## CdF2·2H2O (C2/m)
r2SCAN+rVV10 shifted to the HSE06 gap results
n_∞: 1.49
optical dielectric constant: 2.23
refractive index at 589 nm: 1.50
long-wavelength Δn: 0.057
Δn at 589 nm: 0.057
ν_d: 78

## rhombohedral BaCaSbI (R3̄m)
r2SCAN+rVV10 shifted to the HSE06 gap results
n_∞: 2.34
optical dielectric constant: 5.49
refractive index at 589 nm: 2.62
long-wavelength Δn: 0.035
Δn at 589 nm: 0.100
E_onset (direct absorption, α = 1/μm): 2.58 eV

## monoclinic CsLiUCl₅ (C2/c)
r2SCAN+U shifted to the HSE06 gap results
n_∞: 1.65
optical dielectric constant: 2.73
refractive index at 589 nm: 1.69
long-wavelength Δn: 0.012
Δn at 589 nm: 0.019
ν_d: 17

## triclinic Bi₄MgO₈ (P1)
r2SCAN shifted to the HSE06 gap results
n_∞: 2.37
optical dielectric constant: 5.62
refractive index at 589 nm: 2.70
long-wavelength Δn: 0.186
Δn at 589 nm: 0.477
E_onset (direct absorption, α = 1/μm): 2.16 eV